Computed values

rev-vdW-DF2 predicts that SiO2 (space group Cc) (-3.6% uniaxial strain along [010]) (remark: doubtful) has a harmonic average of the effective mass of holes over crystal directions of 2.743 m₀.
BLYP gives the hafnium zirconium niobium nitride HfZr2Nb2N5 (space group No. 107) (under 10 GPa pressure) a cell volume per atom of 11.6 Å³ per atom.
PBE gives the Mn-Fe-Ni compound MnFeNi6 (space group No. 123) (-0.5% equibiaxial strain in (001)) a calculated band gap Eg of 0.00 eV.
PET-OMAD-S (machine-learned potential) predicts that the Au-Cu-Sn compound AuCuSn2 (space group No. 146) (+2% equibiaxial strain in (0001)) has a cell volume per atom of 21.0 Å³ per atom.
PBE predicts that the Co-Fe-Pt compound Co4FePt3 (space group No. 139) (+3% equibiaxial strain in (001)) has a cell volume per atom of 13.3 Å³ per atom.
r²SCAN predicts that the ruthenium niobium nitride Ru2NbN3 (space group No. 164) (remark: doubtful) has a DOS within ~0.2 eV of EF of 0.220 states/eV per atom.
r²SCAN predicts that ordered Hf0.2Zr0.8O2 (space group No. 87) has a ΔHf of -3.70 eV per atom.
PBE predicts that the silver zinc indium selenide AgZn2InSe4 (space group No. 121) has a ρ_calc of 5.328 g/cm^3, a mean NN distance of 2.537 Å, an a-axis lattice constant of 5.928 Å, a c of 11.87 Å and an average nearest-neighbor distance at the 4-coordinate Ag site of 2.642 Å.